- CaCoIrP2 (I-4m2): r2SCAN net magnetization 0.00 μB per atom
- RbPaVO5 (C2/c): r2SCAN net magnetization 0.12 μB per atom
- RbOsO3 (P6_3/mmc): r2SCAN net magnetization 0.00 μB per atom
- Li3ZrV2S6 (C2/m): r2SCAN net magnetization 0.00 μB per atom
- V8Cr2Ir (C2/m): r2SCAN net magnetization 0.00 μB per atom
- Sr2MnAsO6 (I4/m): r2SCAN+U net magnetization 0.40 μB per atom
- Fr2AgPbF6 (Fm-3m): r2SCAN net magnetization 0.00 μB per atom
- Sc5In2Al (I4/mmm): r2SCAN net magnetization 0.43 μB per atom
- ThMn4Al8 (I4/mmm): r2SCAN net magnetization 0.00 μB per atom
- Ba5InSe6 (C2/m): r2SCAN+rVV10 net magnetization 0.00 μB per atom
- Gd2Zn6Ge3 (P-62m): r2SCAN net magnetization 0.00 μB per atom
- Cs2Cd3ZnF12 (R-3m): r2SCAN net magnetization 0.11 μB per atom